{"formula": "InGaBP3", "sg": "Imm2", "xc": "hybrid DFT (HSE06)", "calculated band gap [eV]": 1.17}
{"formula": "cubic CrMo3", "sg": "Fm-3m", "xc": "DFT (PBEsol)", "density [g/cm³]": 9.823, "mean distance to the nearest neighbour [Å]": 2.652, "lattice constant a [Å]": 6.125, "mean distance from Cr to its 8 nearest neighbours [Å]": 2.652, "mean distance from Mo to its 8 nearest neighbours [Å]": 2.652}